Q: What does r2SCAN on HSE06 geometries give for Ca on Ga's site next to Mg on Ga's site in wurtzite GaN in P63mc (charge 0, spin 1, about C1 symmetry, nucleus: N with 3 Ga at 1.95 to 1.99 Å and 1 Ca at 2.27 Å, 3.85 Å from the atom with the most spin)?
A: The quadrupole coupling eQVzz/h of ¹⁴N is 1.94 MHz and the net spin on the atom (in its Voronoi cell) is 0.542 electrons.

Q: What does ωB97M-V//ωB97X-D3(BJ) give for the gas-phase oxidative addition Co(CO)3 + CH3OH → CoH(CH3O)(CO)3?
A: The Eckart tunneling factor at the highest transition state (100 °C) is 2, the Eckart tunneling factor at the highest transition state (200 °C) is 1.5, the Eckart tunneling factor at the highest transition state (300 °C) is 1.3 and the Eckart tunneling factor at the highest transition state (400 °C) is 1.2.

Q: What does LAK on r2SCAN geometries give for a Ga atom (bonded to 4 O at 1.82 to 1.93 Å) in In-Ga-Zn oxide (amorphous, 2:3:1 metal atomic ratio) (quenched, defect-free, sample ID 3) (remark: such values missed their lab check; a learned potential made the glass)?
A: The quadrupole coupling C_Q of ⁷¹Ga is 20.4 MHz.

Task: estimate the DFT-HSE06 result for a substitutional Hf impurity at the Si site paired with a substitutional Hf impurity at the Si site (HfSi–HfSi) in α-quartz SiO₂ in P3₂21, no. 154 (charge +1, spin 1/2, about C1 symmetry, nucleus: Si with 4 O at 1.60 to 1.61 Å, 3.29 Å from the atom with the most spin) (remark: the isotropic part lacks core polarization).
Answer: isotropic ²⁹Si hyperfine coupling a 1.83 MHz and axial ²⁹Si hyperfine coupling b (A∥ = a + 2b) -0.42 MHz

Q: What does rev-vdW-DF2 give for the reaction Ir(Me-amd)(CO)2* → Ir(CO)2* + Me-amd* on Ir(111) precovered with 1.9 Me-amd per nm² (1.61 nm² cell, Me-amd: N,N'-dimethylacetamidinate) (remark: DFT didn't follow the whole path)?
A: The Ir-N distance in the transition state (breaking bond) is 2.26 Å, the magnitude of the transition state's imaginary frequency (rigid slab) is 23 cm-1, the net Bader charge on the adsorbate in the transition state is -0.54 e and the zero-point correction to the forward barrier is 0.00 eV.

Task: estimate the HSE06 ΔSCF on r2SCAN geometries result for a Ga atom (neighbours O at 1.84, 1.84 and 1.86 Å; H at 1.58 Å; nearest metal Zn at 2.84 Å; 1.58 Å from the defect) at an O vacancy holding two H (charge 0; as two H on metals; the missing O was bonded to 1 Ga and 3 Zn; nearest metals Zn at 1.6 Å, Ga at 2.0 Å, Zn at 2.2 Å, Zn at 2.3 Å and Ga at 3.3 Å) in a-GaZnO (Ga:Zn = 1:5) (remark: not checked against measurements; a learned potential made the glass).
Answer: core-level Ga 2p binding-energy shift (relative to its element's mean in the defect-free film) 0.16 eV

Task: estimate the harmonic transition-state theory on rev-vdW-DF2 result for the decomposition of surface-bound N₂H₄ to surface-bound NH₂NH and H on Mo(110) with 6.2 coadsorbed I atoms per nm² (A = 1.12 nm²) (remark: this method missed its lab check on clean surfaces' barriers).
Answer: log10 of the forward rate constant in s⁻¹ (200 °C) 6.8, log10 of the forward rate constant in s⁻¹ (300 °C) 7.9, log10 of the forward rate constant in s⁻¹ (400 °C) 8.7 and log10 of the backward rate constant in s⁻¹ (300 °C, per site at unit coverages) -1.2

Task: estimate the DFT-r2SCAN result for a C dangling bond with three Si neighbors and an added Cl atom near the 4H-SiC(0001)/Al₂O₃ interface (in the 4H-SiC, 1.1 Å away from interface 2 with Al₂O₃, C face (000-1)) (remark: one site in one model; one charge is only metastable; a lower structure may be missing; the passivant also bonds to other atoms; the passivant doesn't stay bonded at the defect; the defect moves or rebonds away from this site; its depth differs with its charge; the same calculation in HSE06 missed its lab check).
Answer: transition level above valence band of 4H-SiC (0/-1) -0.01 eV

Task: estimate the DFT-r2SCAN result for Pt at the coincidence interface of Cu(111) with Ti-terminated TiN(111) (one solute atom per 0.66 nm², matched at 4:3 surface cells, rotated by 30°, TiN strained by -2.4% and -2.4%) (remark: not checked against measurements; an idealized interface, with no sites tried inside the TiN; the conductor would break within itself first).
Answer: free-surface segregation energy from a substitutional site in bulk Cu (negative if bound) (solute on the Cu fracture surface) -0.16 eV

Task: estimate the PBEsol on r2SCAN geometries result for amorphous AlN with one added Sr atom (Fermi level at the middle of the band gap) (remark: not checked against measurements; a learned potential made the glass).
Answer: most stable charge state 2 e

Task: estimate the transition-state theory on rev-vdW-DF2//r2SCAN+rVV10 result for the reaction O-H* + O-AlMe2* → (O)2AlMe* + CH4 (later ligand exchange; following O-H* + AlMe3 → O-AlMe2* + CH4; the grafted Al is bonded to one O and one OH of the surface) on hydroxylated monoclinic HfO₂(-111), with 2.3 terminal OH and 2.3 bridging OH per nm² (simulation cell of area 1.31 nm²) (remark: r2SCAN+rVV10 missed its lab check on barriers).
Answer: log10 of the rate constant of crossing the barrier in s⁻¹ (100 °C) -1.7, log10 of the rate constant of crossing the barrier in s⁻¹ (200 °C) 1.5, log10 of the rate constant of crossing the barrier in s⁻¹ (300 °C) 3.6 and log10 of the rate constant of crossing the barrier in s⁻¹ (400 °C) 5.0

Task: estimate the transition-state theory with Eckart tunneling on PBE0-D3(BJ)//ωB97X-D3(BJ) result for the gas-phase reaction MoO2(acac)2 + SiH3NHSiH3 → MoO(N(SiH3)2)(acac)2(OH) (second reactant: a molecular model of an imide bridge; surface modeled: silicon nitride; acac: acetylacetonate) (remark: not checked against measurements; part of the path wasn't followed, so the barrier may be higher).
Answer: log10 of the rate constant in cm³ molecule⁻¹ s⁻¹ (100 °C, high-pressure limit) -32.4, log10 of the rate constant in cm³ molecule⁻¹ s⁻¹ (200 °C, high-pressure limit) -29.2, log10 of the rate constant in cm³ molecule⁻¹ s⁻¹ (300 °C, high-pressure limit) -27.0 and log10 of the rate constant in cm³ molecule⁻¹ s⁻¹ (400 °C, high-pressure limit) -25.4

Q: What does harmonic transition-state theory on r2SCAN+rVV10//rev-vdW-DF2 give for the reaction Ru(PhEt)(chd)* + O* → Ru(PhEt)* + cyclo[CH(O)CH2CH2CHCHCH]* on Ru(10-15) (PhEt: ethylbenzene, chd: 1,3-cyclohexadiene) (remark: the same calculation in rev-vdW-DF2 missed its lab check on barriers; a bond is so stretched that an adsorbate may be little more than its pieces; an adsorbate's ring lies on the surface, and has nearly left its metal; the saddle is only one stage's, and another may be higher; the barrier may be too low, as DFT didn't follow the whole path; the barrier may be far too high, as the path may not begin at the reactant's lowest pose; the path may not begin at the reactant's pose; DFT didn't follow the whole path; the saddle is mainly another motion than the bond's breaking)?
A: The log10 of the forward rate constant in s⁻¹ (200 °C, per site at unit coverages) is -18.8, the log10 of the forward rate constant in s⁻¹ (300 °C, per site at unit coverages) is -13.3 and the log10 of the forward rate constant in s⁻¹ (400 °C, per site at unit coverages) is -9.5.

Q: What does DFT-HSE06 give for interstitial O near the interface of orthorhombic HfO2(100) on amorphous SiO2 (0.1 Å into the orthorhombic HfO2 from interface 1, bonded to 1 Hf + 1 O at charge +1, bonded to 1 Hf + 1 Si at charge -2) (remark: one site in one model; this method missed its lab check)?
A: The isotropic O-17 hyperfine coupling of the atom with the most spin (charge state +1) is -49.6 MHz.

Q: What does PBEsol on HSE06 geometries give for Hf on Zr's site next to interstitial O in monoclinic ZrO2 in P21/c (charge +1, spin 1/2, about C1 symmetry, nucleus: Zr with 8 O at 2.10 to 2.30 Å, 2.19 Å from the atom with the most spin) (remark: this charge is never the stable one)?
A: The net spin on the atom (in its Voronoi cell) is -0.010 electrons.

Task: estimate the r2SCAN+rVV10//rev-vdW-DF2 result for the reaction Al(N(CH3)2)(Me-amd)* → Al(Me-amd)* + N(CH3)2* on Al-terminated Ni2Al3(10-11) (Me-amd: N,N'-dimethylacetamidinate) (remark: this method puts whole depositions too far uphill).
Answer: reaction energy (each species adsorbed separately) -0.26 eV

Q: What does optB86b-vdW on r2SCAN geometries give for Cd migration by the interstitial mechanism in NbN in P-6m2 (remark: not checked against measurements; a lower, disordered structure isn't counted)?
A: The migration barrier (within the (001) plane) is 1.93 eV, the migration barrier (in all three dimensions) is 2.58 eV, the solution energy at the highest saddle (against bulk Cd) is 15.67 eV, the energy of the true interstitial above the lowest form, where it takes a host atom's site is 0.98 eV and the migration barrier as a true interstitial, never resting on a host atom's site is 1.60 eV.

Task: estimate the RPBE on r2SCAN geometries result for vacancy-mediated migration of Sc in OsAl in Pm-3m, no. 221 (occupying the Al lattice site, associated with a missing Al atom) (remark: not checked against measurements; an upper bound; activation energies built on it missed their lab check).
Answer: migration barrier (in all three dimensions) 3.75 eV and top of the highest hop in which the guest moves (above the lowest guest-vacancy pair) 3.62 eV

Task: estimate the rev-vdW-DF2 result for SiHCl adsorbed on Rh(100).
Answer: net Bader charge on the adsorbate 0.47 e, work function change on adsorption (one adsorbate per 1.16 nm²) -0.24 eV and highest harmonic wavenumber of the adsorbate 2098 cm-1

Q: What does PBEsol on rescaled r2SCAN geometries give for a single F atom inserted into amorphous Ta₃₆Si₁₄N₅₀ (one amorphous cell, energetically most favourable site, Ta 2.14 Å, Ta 2.21 Å, N 2.57 Å nearby, zero-point energy excluded) (remark: not checked against measurements; a most stable site has a host atom moved to another place, and a lower one may have been missed; a learned potential made the glass)?
A: The solution energy at the most stable site (per atom, from F2 gas) is -4.03 eV.

Q: What does PBEsol on HSE06 geometries give for Hf on Ga's site next to interstitial O in beta-Ga2O3 in C2/m (charge 0, spin 1/2, on the Ga site with 6 O at a mean 2.00 Å, about C1 symmetry, nucleus: O with 3 Ga at 1.81 to 1.96 Å, 4.41 Å from the atom with the most spin) (remark: this charge is never the stable one)?
A: The isotropic ¹⁷O hyperfine coupling a is -16.3 MHz, the axial ¹⁷O hyperfine coupling b (A∥ = a + 2b) is -6.59 MHz, the quadrupole coupling eQVzz/h of ¹⁷O is 6.21 MHz and the net spin on the atom (in its Voronoi cell) is 0.039 electrons.

Q: What does rev-vdW-DF2 on r2SCAN+rVV10 geometries give for one N₂ molecule on suspended graphene with a pore of one removed hexagon (six atoms) (in the van der Waals well) (remark: the molecule can also react with the sheet)?
A: The size of the largest atomic moment that opposes the main one (in its PAW sphere) is 0.52 μB and the size of the largest atomic moment (in its PAW sphere) is 0.52 μB.

Q: What does r2SCAN on r2SCAN+rVV10 geometries give for the reaction Si-O + H2 → Si-H + H-O of one molecule with one Si-O bond in non-crystalline ZrSiO₄ (at a 1.67 Å scissile bond chosen as representative, where the attacked silicon has 4 O ligands and the leaving oxygen binds 1 Si and 2 Zr at 126° and 129° to the bond) (remark: barely checked against measurements; a learned potential made the glass; probably about 0.2 eV too low, to judge by coupled cluster on molecules; the search is unsure in glasses with a metal)?
A: The transition-state energy (relative to the free gas and the empty glass) is 2.56 eV.

Q: What does PBE0-D3(BJ)//ωB97X-D3(BJ) give for the vapor-phase conversion of SiF₄ and GeH₄ into SiHF₃ and GeH₃F by exchange of ligands (remark: not checked against measurements)?
A: The activation enthalpy at 298 K (from separated reactants, singlet path) is 184.4 kJ/mol.

Q: What does HISS give for an interstitial H atom paired with a substitutional Sc impurity at the Hf site (Hᵢ–Sc_Hf) in ordered Hf₀.₅Zr₀.₅O₂ in Pc, no. 7 (spin magnetic moments of 1 and 0 μB in charge states +1 and 0, respectively, metastable in charge state +1) (remark: the host also self-traps holes; such values missed their lab check)?
A: The vertical photoionization energy (hole release from charge +1) is 2.47 eV.

Q: What does r2SCAN-D4//ωB97X-D3(BJ) give for the gas-phase dissociative ionization e⁻ + Zr(SiH3)(NMe2)3 → Zr(SiH3)(NMe2)2⁺ + NMe2 + 2 e⁻ (remark: not checked against measurements)?
A: The thermochemical threshold energy at 0 K is 9.56 eV.

Task: estimate the PBEsol on r2SCAN geometries result for an extra Al atom in amorphous Ge2As3Se5 (charge +1, Fermi level at mid-gap, mean over cells' lowest sites) (remark: not checked against measurements; a learned potential made the glass; the guest binds to a flaw of the glass in some cells).
Answer: solution energy (against bulk Al) -1.14 eV and solution energy (against a free Al atom) -4.95 eV

Task: estimate the rev-vdW-DF2 on r2SCAN+rVV10 geometries result for the reaction In-O + H2S → In-SH + H-O of one molecule with one In-O bond in non-crystalline InGaZnO₄ (one site picked for a low TS, d(In–O) = 2.09 Å, CN(attacked In) = 5 O, CN(leaving O) = 1 Zn + 2 In, angles to the bond at O = 93°, 132°) (remark: not checked against measurements; a learned potential made the glass; other bonds change too; the search is unsure in glasses with a metal; includes a lasting rearrangement of the glass).
Answer: energy of the molecule beside the bond before it reacts (relative to the free gas and the empty glass) 1.37 eV

Q: What does ωB97M-V/SMD//B3LYP-D4 give for Si-C bond rupture in the SiF₃-CH₂OH model cluster by acid hydrolysis with H₃O⁺(aq), representing a pristine or plasma-processed low-k film (3 extra explicit H2O, [etchant] = 1 M, associative pathway) (remark: this method missed its lab check; probably too high, as the hydronium must stay beside the bond)?
A: The gas-phase electronic part of the Gibbs energy barrier at 25 °C is 165.6 kJ/mol, the continuum solvation part of the Gibbs energy barrier at 25 °C is -65.3 kJ/mol, the zero-point part of the Gibbs energy barrier at 25 °C is 6.1 kJ/mol, the thermal enthalpy part of the Gibbs energy barrier at 25 °C is -7.8 kJ/mol and the entropic (-TΔS) part of the Gibbs energy barrier at 25 °C is 70.2 kJ/mol.

Task: estimate the RPBE on r2SCAN geometries result for Zr on Nb's site in NbC in Fm-3m (remark: not checked against measurements; the ideal crystal is unstable in this method).
Answer: solution energy (against bulk Zr and bulk Nb) -0.67 eV

Q: What does DFT-PBEsol give for the solute Pd on the (111) surface of Cu in Fm-3m (unreconstructed, with the B step (close-packed, with a triangular microfacet), on the vicinal (332) surface with terraces 11.7 Å wide, one Pd per 7.6 Å of step, with Pd in place of a top-layer Cu atom in the terrace's middle)?
A: The height above the unrelaxed terrace is 0.04 Å and the shortest Pd-Cu distance is 2.55 Å.

Task: estimate the DFT-r2SCAN result for an In atom (bonded to 4 O and 1 H; to 5 O without the defect; 1.84 Å from the defect) at an O vacancy holding two H (charge 0; as two H on metals; the missing O was bonded to 2 In and 1 Zn; nearest metals Zn at 1.8 Å, In at 1.9 Å, In at 2.4 Å, In at 3.1 Å and Zn at 3.6 Å) in amorphous In-Zn oxide (In:Zn = 1:2) (remark: not checked against measurements; a learned potential made the glass; with the core hole its sign may differ).
Answer: initial-state In 1s binding-energy shift (relative to its element's mean in the defect-free film) 0.13 eV and initial-state In 1s binding-energy shift (relative to the same atom without the defect) 0.12 eV